Calculated properties

At the rev-vdW-DF2 level, solid Fe2(StBu)2(NO)4 (molecular crystal, space group C2/m, Z = 1 in the primitive cell) shows a shortest non-bonded Fe...C distance between molecules of 4.16 Å. According to HSE06+D3(BJ), an O vacancy with added 2 H near the interface of amorphous Al2O3 on SnO(001) (depth in a-Al2O3 = 1.1 Å, relative to interface 1) (remark: one site in one model; not checked against measurements) has an energy required to remove 2 H as free atoms, with the charge staying at 0 of 5.66 eV, a binding energy of 2 H atoms with respect to free atoms, positive for bound, Fermi level at the SnO valence-band edge of 5.66 eV, a binding energy vs. 2 free H atoms (bound if > 0), Fermi energy at the centre of the SnO gap of 5.66 eV and an E_bind (positive = bound) referenced to 2 H atoms in vacuum, E_F = E_C of SnO of 5.66 eV. According to PBEsol on HSE06 geometries, Al substituting for Ge complexed with Si substituting for Ge (Al_Ge–Si_Ge) in alpha-quartz germanium oxide (space group P3121) (charge +1, spin 1, about C1 symmetry, nucleus: Si with 4 O at 1.60 to 1.70 Å, part of the defect, 4.53 Å from the atom with the most spin) has a Voronoi spin population of the atom of -0.010 electrons. At the B2GP-PLYP-D3(BJ)//ωB97X-D3(BJ) level, gas-phase SiCl3(CF3COCHCOCF3) → SiCl3 + CF3COCHCOCF3 (hfac: hexafluoroacetylacetonato) (remark: not checked against measurements) shows a BDE at 0 K of 4.36 eV. According to rev-vdW-DF2, an ordered monolayer of the carboxylic acid C8H8O2 (R-COOH → RCOO* + ½ H2, R = benzyl) on clean (100) facet of TiN (packing density 4.48 molecules/nm², 2 per supercell) has an average number of bonds anchoring the adsorbate to the surface of 2 per molecule and a mean bond length between adsorbate O and surface Ti of 2.07 Å. At the r2SCAN-D4//ωB97X-D3(BJ) level, an intermediate of the gas-phase ligand exchange VCl4 + AlH(CH3)2 → VHCl3 + Al(CH3)2Cl (doublet, with both the old and the new bonds) (remark: not checked against measurements) shows a relative enthalpy at 298 K (vs. separated reactants) of -97.5 kJ/mol. At the r2SCAN level, Pd diffusion via vacancies in TiTaN2 (space group I41/amd) (atomically ordered alloy, impurity substituting for nitrogen and paired with a vacant nitrogen site) (remark: this method missed its lab check; diffusion in real samples may be far faster) shows a diffusion activation energy at the equilibrium vacancy concentration, N2 reference of 4.46 eV. At the r2SCAN-D4//ωB97X-D3(BJ) level, the pre-reactive complex for gas-phase ligand exchange between TaH3I2 and AlH3 to form TaH4I and AlH2I (singlet spin state) (remark: not checked against measurements) shows a relative enthalpy at 298 K (vs. separated reactants) of -191.1 kJ/mol. At the LDA + Kubo-Greenwood on PBEsol geometries level, anti-site disordering in dihafnium silicide (space group I4/mcm) (S_LRO = 0.74, versus 1 for the ordered crystal and 0 for random site occupancy, static ions, orientational average) (remark: not checked against measurements) shows a residual electrical resistivity of 180 μΩ-cm. At the G0W0@ωB97X-D3(BJ)//ωB97X-D3(BJ) level, gaseous PdCl2(tmeda) (name: dichloro(tetramethylethylenediamine)palladium) (remark: not checked against measurements) shows a binding energy of occupied level 25, counted from the highest, with levels of like energy grouped of 25.3 eV, a binding energy of occupied level 26, counted from the highest, with levels of like energy grouped of 29.6 eV and a binding energy of occupied level 27, counted from the highest, with levels of like energy grouped of 30.2 eV. At the PW6B95-D3(BJ)//ωB97X-D3(BJ) level, the gas-phase oxidative addition MoCl4 + GeH4 → MoH(GeH3)Cl4 (remark: the same calculation in ωB97M-V missed its lab check on activation energies; part of the path wasn't followed, so the barrier may be higher) shows a ΔH‡ (298 K, singlet, vs. separated reactants) of 120.1 kJ/mol. According to ωB97M-V//ωB97X-D3(BJ), the gas-phase ligand exchange VOCl3 + (CH3)2NNH2 → VO(CH3N(CH3)NH)Cl2 + HCl (remark: this method missed its lab check on activation energies) has an activation enthalpy at 298 K relative to the separated reactants on the singlet surface of -13.2 kJ/mol.